Computed values

MgMnTeO6 in P312, absolute temperature 300 K | r2SCAN+U | κph ∥ a 17 W/m·K | κL,b 17 W/m·K | lattice part of the thermal conductivity along c 6.8 W/m·K
Sr2LaTaN4 in Pmn21, absolute temperature 300 K | r²SCAN | κph ∥ a 7.3 W/m·K | κL,b 5.0 W/m·K | lattice part of the thermal conductivity along c 9.2 W/m·K
BaNb2O6 (barium metaniobate) in C2/m, absolute temperature 600 K | r²SCAN | lattice thermal conductivity 2.1 W/m·K | isotopically pure κph 2.1 W/m·K | lattice thermal conductivity at a grain size of 100 nm 1.8 W/m·K | thermal diffusivity α (lattice only) 0.84 mm²/s | isochoric volumetric heat capacity 2.44 MJ/(m³ K) | mode-heat-capacity-weighted average anharmonic linewidth as a percentage of frequency 7.8
Mn2TiTe6 in C2/m, absolute temperature 300 K | r2SCAN+rVV10 (remark: metallic, and in good metals electrons carry most of the heat; the lattice part leaves out scattering by electrons, so may be too high) | κph ∥ a 1.8 W/m·K | κL,b 4.9 W/m·K | lattice part of the thermal conductivity along c 1.4 W/m·K